At the r2SCAN+D3(BJ) level, hafnium zirconium sulfide (HfZrS4) in P2/m (uniaxial strain ∥ [010]: -3%) (remark: without LO-TO splitting) shows a highest phonon wavenumber at q = 0 (without LO–TO splitting) of 356 cm-1.
According to GGA-PBEsol, Al4 In1 P4 Sb1 in R3m (uniaxial strain ∥ [11-20]: +3%) (remark: without LO-TO splitting) has a highest phonon wavenumber at q = 0 (without LO–TO splitting) of 441 cm-1.
According to MACE-MPA-0 (machine-learned potential), the Mg-Sc-Ti compound MgScTi in P4/nmm (remark: without LO-TO splitting) has a highest phonon wavenumber at q = 0 (without LO–TO splitting) of 221 cm-1.
At the GGA-PBEsol level, scandium indium aluminum nitride (Sc2InAl3N6) in P-3m1 (remark: without LO-TO splitting) shows a highest phonon wavenumber at q = 0 (without LO–TO splitting) of 734 cm-1.